Calculated properties

Task: estimate the CCSD(T)//ωB97X-D3(BJ) result for the gas-phase ion-pair formation e⁻ + Te(OH)(OiPr) → Te(OH)⁻ + OiPr⁺ (rearranged) + e⁻ (remark: not checked against measurements).
Answer: thermochemical threshold E$_{th}$(0 K) 6.41 eV

Q: What does B2GP-PLYP-D3(BJ)//ωB97X-D3(BJ) give for the gas-phase EI fragmentation NbF$_{2}$Cl + e⁻ → [NbFCl]⁺ + F + 2e⁻ (remark: not checked against measurements)?
A: The thermochemical threshold E$_{th}$(0 K) is 13.95 eV.

Q: What does PBE0-D3(BJ)//ωB97X-D3(BJ) give for the gas-phase dissociative ionization e⁻ + ZnEtPh → ZnPh⁺ + C2H5 + 2 e⁻ (remark: not checked against measurements)?
A: The thermochemical threshold E$_{th}$(0 K) is 9.84 eV.

Task: estimate the B2GP-PLYP-D3(BJ)//ωB97X-D3(BJ) result for dissociative electron capture by gaseous AuI$_{2}$ to give AuI + I⁻ (remark: not checked against measurements; includes a large, rough spin-orbit shift).
Answer: thermochemical threshold E$_{th}$(0 K) -0.95 eV

Q: What does CCSD(T)//ωB97X-D3(BJ) give for the gas-phase dissociative ionization e⁻ + Si(allyl)Me3 → Si(allyl)Me2⁺ + CH3 + 2 e⁻ (remark: not checked against measurements)?
A: The thermochemical threshold E$_{th}$(0 K) is 9.82 eV.

Q: What does PBE0-D3(BJ)//ωB97X-D3(BJ) give for the gas-phase dissociative ionization e⁻ + MoO(NMe2) → MoO + NMe2⁺ + 2 e⁻ (remark: not checked against measurements; a ground state's spin is unsure; the ion is taken intact, though it has a lower isomer)?
A: The thermochemical threshold E$_{th}$(0 K) is 12.20 eV.

Q: What does r2SCAN-D4//ωB97X-D3(BJ) give for the gas-phase ion-pair formation e⁻ + AlMe2(NMe3) → AlMe2⁻ + NMe3⁺ + e⁻ (remark: not checked against measurements)?
A: The thermochemical threshold E$_{th}$(0 K) is 7.77 eV.

Q: What does B2GP-PLYP-D3(BJ)//ωB97X-D3(BJ) give for the gas-phase dissociative electron attachment e⁻ + Hhfac → CF3CCHC(O)CF3 + OH⁻ (parent molecule: hexafluoroacetylacetone (enol)) (remark: not checked against measurements)?
A: The thermochemical threshold E$_{th}$(0 K) is 3.45 eV.